{"formula": "wurtzite GaN co-doped with Be (8.33% of cation sites) and Hf (8.33% of cation sites)", "case": "stress-free, one quasi-random Ga40Be4Hf4N48 cell", "xc": "DFT-LDA", "remark": "not checked against measurements", "lattice constant a [Å]": 3.159, "lattice constant c [Å]": 5.111}
{"formula": "3C-silicon carbide", "sg": "F-43m, No. 216", "case": "Ti(C), charge +1, 1 unpaired electron, Ti relaxed off the site, like an interstitial beside a vacancy", "xc": "GGA-PBEsol", "remark": "from a small supercell, whose images affect the defect strongly", "distance from Ti to C (the 3 nearest C among the neighbors of Ti and of its starting site) [Å]": 2.11, "distance from Ti to Si (the 3 nearest Si among the neighbors of Ti and of its starting site) [Å]": 2.29, "distance from Ti to Si (the 4th nearest Si among the neighbors of Ti and of its starting site) [Å]": 3.03}
{"formula": "Cl on O's site in amorphous Ga-Zn oxide (Ga:Zn = 2:1)", "case": "mean over sites", "xc": "HISS + transition-state theory with r2SCAN prefactors", "remark": "a learned potential made the glass; not checked against measurements; a lower hop is often missed; one hop doesn't show how mobile it is", "log10 of the lowest-barrier hop's rate per second (charge +1, Cl moves to another place, at 100 °C)": -13.1, "log10 of the lowest-barrier hop's rate per second (charge +1, Cl moves to another place, at 250 °C)": -5.6, "log10 of the lowest-barrier hop's rate per second (charge +1, Cl moves to another place, at 400 °C)": -1.4}
{"formula": "zinc-blende GaSb", "sg": "F-43m", "case": "Sr on Ga's site", "xc": "DD-RSH-CAM", "remark": "an unsure finite-size correction; spin-orbit coupling matters here, and is left out; a charge may not be stable; this method missed its lab check", "transition level above valence band (0/-1) [eV]": 0.14, "transition level below conduction band (0/-1) [eV]": 0.87}
{"formula": "Ir atom dissolved interstitially in amorphous La2Hf2O7", "case": "charge +3, Fermi level at mid-gap, mean over cells' lowest sites", "xc": "DD-PBE0 on r2SCAN geometries", "remark": "not checked against measurements; a learned potential made the glass; the glass settled further in some cells", "solution energy (against a free Ir atom) [eV]": -3.09}
{"formula": "bilayer of MoSiGeN4 (N-Si-N-Mo-N-Ge-N from the bottom) on MoSi2N4 sliding from AbBcBbA BaAcAaB to AbBcBbA CbBaBbC stacking", "case": "sites lettered from the bottom, anions in capitals, strained to a common lattice", "xc": "DFT-LDA", "remark": "not checked against measurements; the LDA lacks long-range dispersion", "interlayer binding energy (in AbBcBbA BaAcAaB stacking) [meV/Å²]": 12.53}
{"formula": "pristine (101) facet of anatase TiO2", "case": "C atom (bonded to H, O and 2 C) of intact adsorbed AlMe2(OiPr), coverage 0.86 per nm²", "xc": "r2SCAN on r2SCAN+rVV10 geometries", "Bader charge of C (ground state) [e]": 0.51, "Bader charge of C (with the core hole, counting its charge) [e]": -0.61, "adsorbate's gain of Bader electrons with the core hole (which overstates the charge transfer)": 0.16}
{"formula": "otherwise clean AlAs(110)", "case": "reaction H2(g) + CH3* → H* + CH4(g) (exchange with a surface group; the molecule's H atom bonds to the surface group's C atom, and the rest of the molecule stays on the surface) at a surface Al atom, a neighbouring As bears H, 1.36 nm² cell", "xc": "HSE06-D3(BJ)//r2SCAN+rVV10", "remark": "not checked against measurements", "adsorption energy before reaction (negative if bound) [eV]": -0.17, "reaction energy (from the separated reactants to the separated products) [eV]": 0.16, "reaction energy (from the separated reactants to the adsorbed products, before desorption) [eV]": -0.15, "desorption energy of the gaseous product [eV]": 0.31}
{"formula": "amorphous In-Ga-Zn-O (In:Ga:Zn = 1:4:1)", "case": "O atom (bonded to 1 In and 3 Ga; 2.94 Å from the defect) at an O vacancy holding one H (charge -1; as H on metal; the missing O was bonded to 1 In and 2 Ga; nearest metals In at 1.8 Å, Ga at 1.8 Å, Ga at 2.4 Å, Ga at 3.2 Å and Ga at 3.3 Å)", "xc": "r2SCAN meta-GGA", "remark": "not checked against measurements; a learned potential made the glass; metals trap two of the electrons, and in HSE06 such forms are almost never as stable as charge +1; without the cell's charged background, about 0.2 eV higher per unit of positive charge; with the core hole its sign may differ", "initial-state O 1s binding-energy shift (relative to its element's mean in the defect-free film) [eV]": -0.11, "initial-state O 1s binding-energy shift (relative to the same atom without the defect) [eV]": -0.09}
{"formula": "fluorinated m-HfO2(-111) slab with 18.3 F atoms per nm² of surface", "case": "C atom (bonded to 2 H, N and C; C-N 1.48 Å, C-C 1.52 Å) of intact adsorbed Hf(NEtMe)4, coverage 0.76 per nm²", "xc": "PBEsol ΔSCF on r2SCAN+rVV10 geometries", "remark": "its lab check passed, but had no case like this; the surface is metastable, as it has a lower form; a bond of the surface opens", "core-level C 1s binding energy (from the vacuum level of the adsorbate-free surface, calibrated to one measured line) [eV]": 292.34}
{"formula": "C-type yttrium oxide", "case": "Ca(Y)–N(O), charge -1, spin 1/2, on the Y site with 6 O at a mean 2.28 Å, about C1 symmetry", "xc": "HSE06 hybrid DFT", "net spin on all the Ca atoms [electrons]": 0.03, "net spin on all the N atoms [electrons]": 0.88, "net spin on all the O atoms [electrons]": 0.09, "net spin on all the Y atoms [electrons]": -0.01}
{"formula": "amorphous In-Ga-Zn oxide (In:Ga:Zn = 1:1:4)", "case": "O atom (bonded to 1 Ga and 3 Zn; 2.89 Å from the defect) at interstitial H (charge -1; as a hydroxyl; nearest metals Zn at 2.5 Å, Zn at 2.7 Å, Zn at 2.8 Å, Zn at 2.8 Å and Ga at 3.0 Å)", "xc": "r2SCAN meta-GGA", "remark": "not checked against measurements; a learned potential made the glass; metals trap two of the electrons, and in HSE06 such forms are almost never as stable as charge +1; without the cell's charged background, about 0.2 eV higher per unit of positive charge; with the core hole its sign may differ", "initial-state O 1s binding-energy shift (relative to its element's mean in the defect-free film) [eV]": 0.13, "initial-state O 1s binding-energy shift (relative to the same atom without the defect) [eV]": -0.01}
{"formula": "H interstitial near where Si3N4 meets the (1-100) face of GaN", "case": "2.2 Å into the GaN from interface 2, bonded to 1 N at charge +1, bonded to 3 Ga at charge -1, Fermi level at the VBM of GaN, against H2 molecules", "xc": "HSE06 hybrid DFT", "remark": "one site in one model; not checked against measurements", "formation energy (charge -1) [eV]": 4.75}
{"formula": "Si(001)-2×1 with adsorbed H on all spectator sites", "case": "band of the umbrella of CH3 bonded to Si (one mode per cell) at the reacting site after the step SiH3CH3(g) → SiH3* + CH3* (at the two atoms of one dimer (bare Si and bare Ge)), 2.4 nm² cell", "xc": "r2SCAN+rVV10", "remark": "not checked against measurements; the product may have lower forms", "infrared intensity (per cell, field normal to the surface) [km/mol]": 6.8}
{"formula": "second intermediate in the aqueous cleavage of the Si-O bond of Si(CH3)2F-OSiH3 (a cluster model of a low-k organosilicate) by water", "case": "3 further explicit waters, in pure water, associative path; at this point: adduct", "xc": "B3LYP-D4/C-PCM", "Si-O distance (bond to the leaving group) [Å]": 1.905}
{"formula": "alpha-quartz SiO2", "sg": "P3221", "case": "P on Si's site next to interstitial H, net spin 1 μB at charge +1 and 0 μB at charge 0, in a metastable form at charge 0", "xc": "HSE06 hybrid DFT", "remark": "it has rearranged away from the named sites; one charge is never the lowest (negative U); one vibration describes it poorly; such barriers missed their lab check, and real ones can be far lower", "Marcus capture barrier (electron capture at charge +1) [eV]": 1.32, "classical capture barrier from the configuration-coordinate curves (hole capture at charge 0) [eV]": 0.41, "Marcus capture barrier (hole capture at charge 0) [eV]": 0.09}
{"formula": "monoclinic zirconia", "sg": "P2_1/c, No. 14", "case": "Ge(Zr)–N(O), charge +1, at a 3-fold site of O, C1 symmetry, local vibrational mode: the only one, mainly a stretch of O-N", "xc": "r2SCAN meta-GGA", "remark": "its lab check passed, but had no case like this", "harmonic wavenumber [cm-1]": 860, "harmonic wavenumber (¹⁵N in place of ¹⁴N at the defect's N) [cm-1]": 845, "harmonic wavenumber (¹⁸O in place of ¹⁶O at an O 1.49 Å from the defect's N) [cm-1]": 839}
{"formula": "Si-N cleavage by F⁻(aq) + NH4⁺(aq) in Si(NHSiH3)2(NH2)-NH2 (SiN cluster model)", "case": "3 further explicit waters, etchant at 1 mol/L, its parts already together, associative path", "xc": "PBE0-D3(BJ)/SMD//B3LYP-D4", "remark": "this method missed its lab check", "Gibbs energy of the reactant complex relative to the separated reactants (25 °C) [kJ/mol]": 10.7, "Gibbs energy of the first transition state relative to the separated reactants (Si-F forms, 25 °C) [kJ/mol]": 45.8, "Gibbs energy of the first intermediate relative to the separated reactants (adduct, 25 °C) [kJ/mol]": -12.0, "Gibbs energy of the second intermediate relative to the separated reactants (adduct, 25 °C) [kJ/mol]": -12.4, "Gibbs energy of the second transition state relative to the separated reactants (Si-N breaks, 25 °C) [kJ/mol]": 12.8, "Gibbs energy of the product complex relative to the separated reactants (25 °C) [kJ/mol]": -51.7}
{"formula": "B diffusion along the Σ19 (116)[1-10] symmetric tilt grain boundary in bcc W", "xc": "GGA-PBEsol", "remark": "the same calculation in r2SCAN missed its lab check", "energy of the substitutional B above the most stable state of B there [eV]": 0.94, "energy of the interstitial B above the most stable state of B there [eV]": 0.00}
{"formula": "N_O near the SiO2/Si3N4 interface", "case": "0.3 Å into the amorphous SiO2 from interface 2, at a site bonded to 2 Si", "xc": "HSE06 hybrid DFT", "remark": "one site in one model; this method missed its lab check", "effective correlation energy U (charge 0) [eV]": 1.57}
{"formula": "trimolybdenum silicide (Mo3Si)", "sg": "Pm-3n, No. 223", "case": "vacancy-mediated migration of Cr, on Mo's site, paired with a vacancy of Mo", "xc": "PBEsol on r2SCAN geometries", "remark": "not checked against measurements; activation energies built on it missed their lab check", "migration barrier (in all three dimensions) [eV]": 2.71, "top of the highest hop in which the guest moves (above the lowest guest-vacancy pair) [eV]": 2.71}
{"formula": "Sc(Me-amd)3 adsorbed on Al/Sc-terminated Al3Sc(111) precovered with 6.9 H per nm²", "case": "2.03 nm² cell, Me-amd: N,N'-dimethylacetamidinate", "xc": "RPBE//rev-vdW-DF2", "remark": "the same calculation in rev-vdW-DF2 missed its lab check on clean surfaces; the search may have missed a lower arrangement of the layer; it binds differently on the clean surface", "change in adsorption energy from the clean surface (positive if weaker) [eV]": 0.85}
{"formula": "boron arsenide (BAs)", "sg": "F-43m, No. 216", "case": "in tension along [221], other stresses relaxed", "xc": "r2SCAN meta-GGA", "true tensile stress (at 1% tensile strain) [GPa]": 3.22, "true tensile stress (at 2.5% tensile strain) [GPa]": 7.72, "true tensile stress (at 5% tensile strain) [GPa]": 14.3, "true tensile stress (at 7.5% tensile strain) [GPa]": 19.8, "true tensile stress (at 10% tensile strain) [GPa]": 24.1, "true tensile stress (at 12.5% tensile strain) [GPa]": 27.3}
{"formula": "gas-phase dissociative electron attachment e⁻ + IrCp(vtms) → IrCp⁻ + SiMe3(vinyl)", "case": "vtms: vinyltrimethylsilane", "xc": "PBE0-D3(BJ)//ωB97X-D3(BJ)", "remark": "not checked against measurements", "thermochemical threshold energy at 0 K [eV]": 2.44}
{"formula": "pristine Rh(111) slab", "case": "band of the skeletal bend at CH bonded to two C and Ru (mixed with the antisymmetric Ru-C stretch of CH bonded to two C and Ru; the lower in wavenumber of 2 such; 2 modes per cell) at the reacting site after the step RuCp2 → Ru(C5H5)* + C5H5*, 1.0 nm² cell", "xc": "r2SCAN+rVV10", "remark": "such values missed their lab check in r2SCAN+rVV10; the product may have lower forms", "harmonic wavenumber (intensity-weighted mean) [cm-1]": 574, "harmonic wavenumber with D in place of H [cm-1]": 504}
{"formula": "hexagonal lanthanum oxide", "case": "N(O)–Vac(La), charge +4, at a 4-fold site of O, C1 symmetry, atom: the defect's N, with 3 O and 2 La as neighbours", "xc": "r2SCAN meta-GGA", "on-site force constant (stiffest axis, with all other atoms held) [eV/Å²]": 79.1, "on-site force constant (middle axis, with all other atoms held) [eV/Å²]": 66.2, "on-site force constant (softest axis, with all other atoms held) [eV/Å²]": 25.4}
{"formula": "amorphous indium-zinc oxide (1:2 In:Zn)", "case": "O atom (bonded to 2 In and 2 Zn; 3.28 Å from the defect) at interstitial H (charge +1; as a hydroxyl; nearest metals Zn at 2.4 Å, Zn at 2.4 Å, Zn at 2.5 Å, Zn at 2.6 Å and In at 2.6 Å)", "xc": "LAK on r2SCAN geometries", "remark": "such values missed their lab check; a learned potential made the glass; the sign means little, as η is near 1", "quadrupole coupling C_Q of ¹⁷O [MHz]": -1.47}
{"formula": "β-ZrF4(100) surface", "case": "reaction Zr* + 4 F* + iPrOH(g) → Zr vacancy + ZrF3(OiPr)(g) + HF(g) at a top Zr atom (originally bonded to 6 F), 1.54 nm² cell", "xc": "RPBE//r2SCAN+rVV10", "remark": "r2SCAN+rVV10 missed its lab check on which materials etch", "overall reaction energy per atom removed [eV]": 1.06}
{"formula": "reaction CoO(EtCp)* → CoO* + (EtCp)* on Co(0001)", "xc": "optB88-vdW//rev-vdW-DF2", "remark": "this method puts whole depositions too far uphill", "reaction energy (each species adsorbed separately) [eV]": 0.68}
{"formula": "Nb4N3", "sg": "I4/mmm, No. 139", "case": "vacancy-mediated migration of Zr, on Nb's site, paired with a vacancy of Nb", "xc": "optB86b-vdW on r2SCAN geometries", "remark": "the same calculation in r2SCAN missed its lab check", "activation energy of diffusion at a fixed vacancy concentration [eV]": 3.81}
{"formula": "α-Al2O3(0001) slab with a fluorinated surface holding 10.2 F per nm²", "case": "reaction Al* + F* + NH3(g) → Al(NH2)* + HF(g) at a top Al atom (originally bonded to 3 F and 3 O), in a rebuilt form of the surface, 1.37 nm² cell", "xc": "rev-vdW-DF2//r2SCAN+rVV10", "remark": "not checked against measurements; the surface has many rebuilt forms, and lower ones may exist", "reaction energy of the ligand's uptake [eV]": 0.00}
{"formula": "alpha-gallium nitride", "case": "As(N)–As(N), net spin 0 μB at charge +2 and 1 μB at charge +1", "xc": "HSE06 + one-dimensional multiphonon theory", "remark": "depends on where the coupling is taken; such values missed their lab check badly, and real capture can be far faster", "direct multiphonon capture cross-section at 300 K (hole capture at charge +1) [cm²]": 8.5e-17, "direct multiphonon capture cross-section at 150 K (hole capture at charge +1) [cm²]": 1.3e-17, "direct multiphonon capture cross-section at 450 K (hole capture at charge +1) [cm²]": 2.1e-16, "direct multiphonon capture coefficient at 300 K (hole capture at charge +1) [cm³/s]": 8.6e-10, "activation energy of the capture cross-section near 300 K (hole capture at charge +1) [eV]": 0.06}